Sr3Ga2Sb4 in C2/c; r²SCAN+rVV10 shifted to the HSE06 gap; refractive index at 45° from [001] at a wavelength of 589 nm: 3.85; refractive index at 589 nm in a direction 43° from the a axis: 4.42; real part of the refractive index for E ∥ b at 589 nm: 4.68